1. monoclinic ordered Rb0.5K0.5SbS2 (C2, no. 5), Sn_Sb center (site 2 of 2), 1 out of 8: HSE06 theoretical maximum gap around the Fermi energy 1.117 eV, theoretical HOMO-LUMO gap 1.100 eV, total magnetic moment per cell 1 μB, largest local magnetic moment (spin contribution) 0.184 μB
2. orthorhombic ordered GaP0.75As0.125Sb0.125 (Amm2, no. 38), neutral Ga_P center (site 3 of 3), 32-atom simulation cell: HSE06 (remark: doubtful) theoretical maximum gap around the Fermi energy 0.269 eV
3. monoclinic Mg3Cd3S4Te2 (Cm, no. 8), neutral V_Te center (next to 3 Cd and 1 Mg), 36-atom simulation cell: PBEsol theoretical maximum gap around the Fermi energy 1.068 eV, theoretical HOMO-LUMO gap 1.068 eV
4. orthorhombic AgHg2BS4 (Pmn21, no. 31), In_Hg center, 1 out of 8: HSE06 theoretical maximum gap around the Fermi energy 1.504 eV, theoretical HOMO-LUMO gap 0.000 eV
5. rhombohedral Ag3SbSe3 (R-3, no. 148): HISS+SOC theoretical maximum gap around the Fermi energy 1.357 eV, theoretical HOMO-LUMO gap 1.357 eV
6. monoclinic Pb2CoTeO6 (C2/m, no. 12), Ni_Co center, 1 out of 4: r2SCAN theoretical maximum gap around the Fermi energy 1.103 eV, theoretical HOMO-LUMO gap 1.103 eV
7. hexagonal Y3CuSiS7 (P63, no. 173), Te_S center (site 1 of 3), 1 out of 28: LDA theoretical maximum gap around the Fermi energy 1.679 eV, theoretical HOMO-LUMO gap 1.679 eV
8. tetragonal Ga2Se3 (I41md, no. 109): r²SCAN+rVV10 theoretical maximum gap around the Fermi energy 2.280 eV, theoretical HOMO-LUMO gap 2.280 eV [lab value: Ga2Se3 (phase not stated): band gap 2.0 eV]